Simulation summary

| crystal | system | theory | remark | lowest-energy-product ΔE for the same dissociation, from separated reactants, bonding may differ from the equation [eV] |
|---|---|---|---|---|
| pristine β-Si3N4(10-10) | etch step HBr(g) → Br (on 1 Si) + H (on 1 N) (HBr splitting its H-Br bond, starting over Si and N), cell area 1.32 nm² | HSE06-D3(BJ)//r²SCAN+rVV10 | not checked against measurements; other bonds change too | -4.30 |